We ran r2SCAN+rVV10 on the coincidence interface of Pnma NiSi(010) with two sheets of graphene (matched at 4:21 surface cells, rotated by 12.6°, graphene strained by 2.4% and 1%) (remark: the same calculation in r2SCAN missed its lab check; an idealized interface; a lower structure may exist) and found that its work of adhesion is 0.42 J/m2 and its interfacial work of separation, each face keeping its own interfacial atoms is 0.41 J/m2.
When decomposition of adsorbed CHCNCH to adsorbed CHNC and adsorbed CH on the Ir(111) surface is calculated with harmonic transition-state theory on rev-vdW-DF2 (remark: this method missed its lab check on barriers), the log10 kf(200 °C) in s⁻¹ is 1.1, the log10 kf(300 °C) in s⁻¹ is 3.2, the log10 kf(400 °C) in s⁻¹ is 4.7 and the log10 of the site-normalized backward rate constant in s⁻¹ at unit coverages, 300 °C is 2.7.
We ran r2SCAN ΔSCF on r2SCAN+rVV10 geometries on an O atom (bonded to 3 Ru of the surface) of reacted O3 (split into O (on Ru) and O2 (on Ru)) on Ru(0001)-p(2×2)-O (θ = 1/4, hcp sites) (adsorbed at an areal density of 0.99/nm²) (remark: not checked against measurements; other products may be lower) and found that its O 1s BE shift vs. O bound to O in O3(g), with the adsorbate-free surface's work function added is -6.54 eV, its O 1s BE shift due to initial-state effects (reference: O attached to one O in an isolated O3 molecule, after addition of the work function of the surface without adsorbate) is -1.32 eV and its final-state relaxation contribution to the O 1s chemical shift referenced to O bonded to O in the free O3 molecule with the pre-adsorption surface work function added is -5.22 eV.
We ran ωB97X-D3(BJ) on gaseous Bi(OH)⁺ (doublet, cation of: hydroxobismuth) and found that its zero-point energy is 0.325 eV.
We ran DD-r2SCAN on Al on Hf's site next to interstitial Li in monoclinic HfO2 in P21/c (in its lowest form at each charge) (remark: not checked against measurements) and found that its trap level Et − Ev (1+/0) is 1.04 eV, its pressure coefficient of the energy separation from the VBM up to the (+1/0) level is -6 meV/GPa and its pressure coefficient of the (+1/0) transition level relative to the conduction band, as depth below the CBM is 13 meV/GPa.
We ran transition-state theory on rev-vdW-DF2//r2SCAN+rVV10 on the reaction SiMe3(NEt2) → SiMe3* + NEt2* (SiMe3(NEt2) = (diethylamino)trimethylsilane) on Cu(111) (clean surface) (supercell area 0.88 nm², p_gas = 10 Pa) (remark: this method missed its lab check on sticking probabilities; crowded by its periodic images; with estimated vibrations) and found that its log10 of the surface reaction rate constant relative to the adsorbed state, k in s⁻¹, T = 250 °C is -5.7.
We ran r2SCAN-D4//PBE0-D3(BJ) on the gas-phase reaction SiF3(OSiH3) → SiF3 + OSiH3 (remark: not checked against measurements) and found that its BDE_298 is 566.9 kJ/mol.
We ran RPBE on rescaled rev-vdW-DF2 geometries on subsurface interstitial F under the Rh(111) surface (the most weakly bound atom of an adsorbed layer of 10.6 F atoms/nm² (6 per cell), with the others left on the surface, most stable site 2.15 to 4.3 Å deep) (remark: the same calculation in rev-vdW-DF2 missed its lab check on pure metals; metastable, as a structure with a displaced host atom lies lower) and found that its E − E(F on surface) is 4.43 eV.
We ran r2SCAN with semicore states on an O atom (bonded to 1 In and 2 Ga at 1.80 to 2.16 Å) in InGaZnO4 (amorphous, quench rate = 270 K/ps) (defect-free, melt-quenched sample 5) (remark: such values missed their lab check; a learned potential made the glass) and found that its ¹⁷O quadrupolar coupling constant C_Q is 4.62 MHz.
When near-interfacial H_i defect in an a-Al2O3/a-InGaZnO4 stack (on the a-Al2O3 side, 5.2 Å from interface 2, bonds: 1 O at charge +1, 1 Al at charge -1) is calculated with HISS (remark: one site in one model; shallow levels aren't counted), the equilibrium charge state over the entire bandgap of amorphous InGaZnO4 is 1 e.
When the reaction HF(g) → HF(surface, split or whole) on AlN(10-10), with one NH2 on each top Al and one H on each top N, after adsorbing 8.6 HF per nm² (0.93 nm² cell) is calculated with r2SCAN+rVV10 (remark: not checked against measurements; a rebuilt layer, which a real surface needn't reach), the mean reaction energy between zero coverage and this coverage is -1.83 eV and the average ΔE of reaction over the coverage range from 6.5 per nm² to the present coverage is -1.99 eV.
When the vapor-phase elimination of atomic F from SiHFBr to give SiHBr is calculated with CCSD(T)//ωB97X-D3(BJ) (remark: not checked against measurements), the bond dissociation energy at 0 K is 5.06 eV.
We ran PBEsol ΔSCF on r2SCAN geometries on the As_Si-B_Si associate in Si (charge 0, atom: As with 1 B at 2.19 Å and 3 Si at 2.44 Å, part of the defect) (remark: such values missed their lab check; one k-point can split like atoms by about 0.3 eV) and found that its As 3d core-level binding energy shift relative to substitutional As on the Si site in charge state +1 is -0.34 eV.
We ran r2SCAN+rVV10//rev-vdW-DF2 on the elementary step TaBr5* + * → TaBr4* + Br* on Al3Ta(110) with Al termination (remark: this method puts whole depositions too far uphill) and found that its reaction energy relative to isolated adsorbed species, without coadsorbate interactions is -1.02 eV.
When bond scission in C2H5* yielding C2H4* + H* on hexagonal MoSi2(10-11) terminated by Si atoms is calculated with RPBE//rev-vdW-DF2 (remark: the surface itself rearranges), the energy barrier for the surface reaction from the adsorbed initial state is 1.59 eV.
When B_i in diamond (C) (N_defect = 1e20 cm^-3, charge state +1, free-carrier scattering omitted) is calculated with PBEsol (partly with r2SCAN force constants) + T-matrix and Boltzmann transport (remark: the same calculation in r2SCAN missed its lab check on dopants that give free carriers; from a small supercell, whose images affect the defect strongly), the average phonon-defect scattering rate at 4 THz due to force-constant changes only is 4.9 ns⁻¹, the average phonon-defect scattering rate at 6 THz due to force-constant changes only is 47 ns⁻¹, the average phonon-defect scattering rate at 8 THz due to force-constant changes only is 250 ns⁻¹, the average phonon-defect scattering rate at 12 THz due to force-constant changes only is 230 ns⁻¹, the average phonon-defect scattering rate at 16 THz due to force-constant changes only is 140 ns⁻¹ and the average phonon-defect scattering rate at 24 THz due to force-constant changes only is 100 ns⁻¹.